Simulation summary

compound & case & functional & remark & net Al GPC at 300 °C [atoms/nm²] & net Co GPC at 300 °C [atoms/nm²] \\
\hline
thermal ALD of CoAl on Al/Co-terminated CoAl(110) from Co(tmeda)Cl2, then Al(N(CH3)2)3, then H2 & doses: 10 Pa for 2 s then 100 Pa for 10 s then 100 Pa for 10 s, with 5 s purges, tmeda: tetramethylethylenediamine & a mean-field microkinetic model on r2SCAN+rVV10//rev-vdW-DF2 (worse than guessing on published processes) & this model missed its lab check; the model has no sink for the precursor's carbon, so any that stays limits growth; the slab's lower magnetic state isn't used; no growth of CoAl, with solid AlN favoured; that may be false, as this functional puts deposition too far uphill; not yet steady & -0.023 & 0.037 \\